* double perovskite Sr2CoTeO6, ion: O, by: vacancy, directions: 3: a learned potential (on structures that it relaxed and DFT didn't) O vacancy migration barrier for 3D diffusion (machine-learning potential) 1.60 eV
* YMn2O5 in Pbam, ion: O, by: vacancy, directions: 3: a learned potential (on structures that it relaxed and DFT didn't) O vacancy migration barrier for 3D diffusion (machine-learning potential) 2.18 eV
* columbite MgNb2O6, ion: O, by: vacancy, directions: 3: a learned potential (on structures that it relaxed and DFT didn't) O vacancy migration barrier for 3D diffusion (machine-learning potential) 1.84 eV
* CaSnO3 in R-3, ion: O, by: vacancy, directions: 3: a learned potential (on structures that it relaxed and DFT didn't) O vacancy migration barrier for 3D diffusion (machine-learning potential) 1.62 eV